First-principles data

Formula  Space group  Functional  Rate of change of the band gap with pressure [meV/GPa]  Calculated derivative of the band gap with respect to ln V [eV]  Calculated volume deformation potential of the minimum direct band gap [eV]  B [GPa]
P2N7H12Br  P-1  r2SCAN+rVV10  127  -1.88  -1.88  14.8